Computed values

## TiTaSi4 (space group Amm2), (010) surface, 3.6 Å film
DFT-PBE results
calculated band gap E$_{g}$: 0.0 eV

## Fe$_{3}$Ni$_{2}$ (0001) (space group R$\bar{3}$m), 4.0 Å film
DFT-PBEsol results
calculated band gap E$_{g}$: 0.0 eV